DFT-PBEsol gives Cu2TlTe2(100) (#139) (3.9 Å thick) an electronic density of states near the Fermi level (within about 0.2 eV) of 0.471 states/eV per atom.
DFT (LDA) predicts that D022 tantalum trialuminide(100) (#139) (3.8 Å thick) (remark: doubtful) has an electronic density of states near the Fermi level (within about 0.2 eV) of 1.012 states/eV per atom.
DFT-PBEsol gives NiCu2(010) (#71) (5.4 Å thick) (remark: doubtful) an electronic density of states near the Fermi level (within about 0.2 eV) of 1.023 states/eV per atom.
DFT (LDA) gives a two-dimensional crystal of MgCuClBr3 (#8) (2L) an electronic density of states near the Fermi level (within about 0.2 eV) of 0.784 states/eV per atom and a highest spin moment of any atom of 0.001 μB.
DFT-PBE predicts that the (010) surface of PtNiGe2 (P21/m) (7.2 Å film) has an electronic density of states near the Fermi level (within about 0.2 eV) of 0.501 states/eV per atom.
DFT-PBE gives CsCl-type HfOs(110) (11.4 Å thick) an electronic density of states near the Fermi level (within about 0.2 eV) of 0.611 states/eV per atom.
DFT-PBE predicts that RhCo(11-20) (#166) (7.9 Å thick) has an electronic density of states near the Fermi level (within about 0.2 eV) of 1.425 states/eV per atom, a spin polarization near the Fermi level of -31.74 % and a highest spin moment of any atom of 2.068 μB.
DFT-r2SCAN gives Ta2Nb2CN3(11-20) (#156) (7.5 Å thick) an electronic density of states near the Fermi level (within about 0.2 eV) of 0.510 states/eV per atom.
DFT (LDA) predicts that CSi3 (#156) has an electronic density of states near the Fermi level (within about 0.2 eV) of 0.211 states/eV per atom and an average Fermi velocity of 4.979 10⁵ m/s.
DFT-r2SCAN gives a (100) film of CoPd (about 8 Å thick ({110} on the underlying cubic axes)) an electronic density of states near the Fermi level (within about 0.2 eV) of 0.856 states/eV per atom, a spin polarization near the Fermi level of -68.41 % and a highest spin moment of any atom of 2.222 μB.
WC predicts that AgAl5(100) (#12) (14.0 Å thick) has an electronic density of states near the Fermi level (within about 0.2 eV) of 0.388 states/eV per atom.
DFT-PBE gives WMo2 (#164) an electronic density of states near the Fermi level (within about 0.2 eV) of 0.558 states/eV per atom and an average Fermi velocity of 7.548 10⁵ m/s.
DFT-r2SCAN gives FeTi2S4 (#12) an electronic density of states near the Fermi level (within about 0.2 eV) of 0.489 states/eV per atom.
DFT-PBEsol gives In2CTe (#160) (remark: doubtful) an electronic density of states near the Fermi level (within about 0.2 eV) of 0.019 states/eV per atom.
DFT-PBEsol predicts that TiW5 (#65) has an electronic density of states near the Fermi level (within about 0.2 eV) of 0.484 states/eV per atom.
DFT-PBEsol predicts that the (0001) surface of MgAl2 (P-3m1) (14.3 Å film) has an electronic density of states near the Fermi level (within about 0.2 eV) of 0.402 states/eV per atom.
DFT-PBE predicts that a (10-10) film of ZrN (about 8 Å thick, with As for the outermost N) has an electronic density of states near the Fermi level (within about 0.2 eV) of 0.475 states/eV per atom.
DFT-PBEsol gives Co3Fe(111) (#221) (4.0 Å thick) (remark: doubtful) an electronic density of states near the Fermi level (within about 0.2 eV) of 1.357 states/eV per atom.
DFT-r2SCAN gives CoNiCu (#44) an electronic density of states near the Fermi level (within about 0.2 eV) of 1.008 states/eV per atom, an average Fermi velocity of 2.782 10⁵ m/s, a spin polarization near the Fermi level of -70.79 % and a highest spin moment of any atom of 2.003 μB.
optB88-vdW gives W2MoSi6(110) (#139) (9.1 Å thick) an electronic density of states near the Fermi level (within about 0.2 eV) of 0.456 states/eV per atom.
DFT-PBEsol gives the (10-11) surface of Fe2O3 (R-3c) (5.8 Å film) an electronic density of states near the Fermi level (within about 0.2 eV) of 0.783 states/eV per atom, a spin polarization near the Fermi level of -49.11 % and a highest spin moment of any atom of 2.417 μB.
DFT-PBE gives CGeSi4(010) (#44) (5.4 Å thick) an electronic density of states near the Fermi level (within about 0.2 eV) of 0.454 states/eV per atom.
PBE+rVV10L predicts that L21 Ni2MgSn has an electronic density of states near the Fermi level (within about 0.2 eV) of 0.489 states/eV per atom and an average Fermi velocity of 6.597 10⁵ m/s.
DFT-PBEsol predicts that Li2ZnGe(110) (#216) (10.8 Å thick) has an electronic density of states near the Fermi level (within about 0.2 eV) of 0.153 states/eV per atom.
DFT-PBE predicts that a (001) surface slab of hafnium carbide (thickness of about 14 Å, with substitution of the outermost Hf by Nb) has an electronic density of states near the Fermi level (within about 0.2 eV) of 0.200 states/eV per atom.
DFT-PBE predicts that molybdenum mononitride(11-20) (#194) (4.2 Å thick) has an electronic density of states near the Fermi level (within about 0.2 eV) of 0.457 states/eV per atom.
DFT-PBEsol gives FePtNi(11-20) (#156) (4.0 Å thick) an electronic density of states near the Fermi level (within about 0.2 eV) of 1.136 states/eV per atom, a spin polarization near the Fermi level of -60.54 % and a highest spin moment of any atom of 2.960 μB.
DFT-PBEsol gives Pb3C2Ge(11-20) (#156) (6.0 Å thick) an electronic density of states near the Fermi level (within about 0.2 eV) of 0.206 states/eV per atom.
DFT-PBE gives a (10-10) film of Hf (about 11 Å thick, with Zr for the outermost Hf) an electronic density of states near the Fermi level (within about 0.2 eV) of 1.349 states/eV per atom.
DFT-PBEsol gives the (100) surface of Co2NiCu (I4/mmm) (5.1 Å film) an electronic density of states near the Fermi level (within about 0.2 eV) of 1.456 states/eV per atom, a spin polarization near the Fermi level of -73.16 % and a highest spin moment of any atom of 1.843 μB.
DFT-PBE predicts that CrCS(100) (#31) (7.2 Å thick) (remark: doubtful) has an electronic density of states near the Fermi level (within about 0.2 eV) of 0.461 states/eV per atom.
DFT-PBEsol gives iron(III) sulfide(0001) (#167) (9.1 Å thick) (remark: doubtful) an electronic density of states near the Fermi level (within about 0.2 eV) of 1.173 states/eV per atom.